Calculated properties

α-cristobalite SiO2(101) with 4.9 Si-H per nm², recoil ejection of H from the surface, topmost H, bonded to 1 surface Si atom, initial velocity along the outward normal, 1.63 nm² supercell, T = 0 K
functional: r2SCAN molecular dynamics
remark: not checked against measurements
Eth for recoil ejection: 4.40 eV
minimum recoil energy for ejection over the removal energy at frozen geometry: 1.03

Si(111) with one Si-H bond per outermost atom, of which 7.8 per nm² are converted to Si-Cl, recoil ejection of Cl from the surface, topmost Cl, bonded to 1 surface Si atom, initial velocity along the outward normal, 1.15 nm² supercell, T = 0 K
functional: r2SCAN molecular dynamics
remark: this method missed its lab check on differences between elements' cohesive energies
Eth for recoil ejection: 4.85 eV
minimum recoil energy for ejection over the removal energy at frozen geometry: 1.21